DFT results

When YCr2Ge2 in I4/mmm is calculated with DFT-PBEsol, the cell volume per atom is 17 A^3/atom. We ran DFT-PBEsol on LuCrO4 in C2/c (remark: doubtful: it relaxed to a cell whose proportions differ from the given one's by over 8%) and found that its E_f is -2.6 eV atom⁻¹.